DFT results

Compound & Space group & Functional & Remark & Enthalpy of mixing ΔH$_{mix}$ from the Pmmn end members NiCu and NiMn [meV/atom] \\
\hline
monoclinic Ni$_2$MnCu & C2/c & DFT-LDA & not the ground state; doubtful: it includes the strain energy of another functional's geometry & 144.8 \\